First-principles data

formula  system  theory  remark  length of the shortest bond from chlorine to surface gallium [Å]  largest Cl(adsorbate)–Ga(surface) bond distance [Å]  height relative to the topmost heavy atom of the surface before adsorption [Å]
pristine (010) facet of β-phase Ga$_2$O$_3$  Cl atom (bonded to 2 Ga of the surface) of reacted SiH2Cl2 (split into SiH2 (on O) and 2 × Cl (on Ga)), adsorbate coverage of 0.73 per nm²  r2SCAN+rVV10  the surface is metastable, as it has a lower form; other products may be lower  2.27  2.45  1.5